Calculated properties

## amorphous SiO₂ surface bearing 4.1 OH groups per nm², dicarbonyl(cyclopentadienyl)cobalt adsorbed on a full inhibitor layer of bis(dimethylamino)dimethylsilane (bound by SiMe2(NMe2)2 + H* → SiC4H12N* + C2H7N; 2.1 per nm²), less one molecule per cell,, A = 1.45 nm², P = 10 Pa
transition-state theory on optB88-vdW//r²SCAN+rVV10 results
remark: not checked against measurements; one patch of a glass that a learned potential made; the reference layer relaxed to a lower form; the slab has a lower form; with estimated vibrations
lg θ_eq for molecular adsorption at 250 °C, with no reactions considered: -5.6

## clean (110) facet of W, NH3 adsorbed on a full inhibitor layer of aniline (bound by aniline → C6H6N* + ½ H2; 2.7 per nm²), A = 1.48 nm², P = 10 Pa
transition-state theory on r²SCAN+rVV10 results
remark: this method missed its lab check on layers' densities and losses; includes a rearrangement of the surface
lg θ_eq for molecular adsorption at 250 °C, with no reactions considered: -9.1

## amorphous HfO₂ surface bearing 6.7 OH groups per nm², tricarbonyl(cycloheptatriene)molybdenum adsorbed, A = 1.19 nm², P = 10 Pa
transition-state theory on ωB97M-V//r²SCAN+rVV10 results
remark: not checked against measurements; one patch of a glass that a learned potential made
lg θ_eq for molecular adsorption at 250 °C, with no reactions considered: -3.2

## clean distorted cubic-phase TaN(100), tetrakis(ethylmethylamido)hafnium adsorbed, A = 1.54 nm², P = 10 Pa
transition-state theory on r²SCAN+rVV10 results
remark: not checked against measurements; a structure isn't fully relaxed; the ideal slab's distortion is peculiar to this cell
lg θ_eq for molecular adsorption at 250 °C, with no reactions considered: 0.0